At the r²SCAN level, a periodically ordered alloy containing 1 As_Si per 8 Si lattice sites in Si in Fd-3m (P-43m Si₇As cell, zero net charge, (111)[11-2] shear deformation with all other strains free to relax) (remark: on a coarse k-mesh that may miss the band edges) shows an energy gap E_g at the strain where the r2SCAN stress is largest (top of the filled states to bottom of the empty states, vanishing if the solute adds free electrons or holes) of 0.00 eV. According to r²SCAN, a periodically ordered alloy containing 1 Ga_Al per 4 Al lattice sites in AlN in P6₃mc (hexagonal wurtzite, P3m1-symmetric Al₃GaN₄ cell with no net charge, containing pure Ga (0001) atomic layers, stretched along [0001], free of lateral and shear stress) (remark: on a k-mesh that may miss the band edges) has a theoretical HOMO–LUMO gap under 12.5% tensile strain (zero if the dopant introduces carriers) of 2.29 eV, a theoretical HOMO–LUMO gap under 15% tensile strain (zero if the dopant introduces carriers) of 2.04 eV, a theoretical HOMO–LUMO gap under 16.2% tensile strain (zero if the dopant introduces carriers) of 1.94 eV and a theoretical HOMO–LUMO gap under 17.5% tensile strain (zero if the dopant introduces carriers) of 1.93 eV.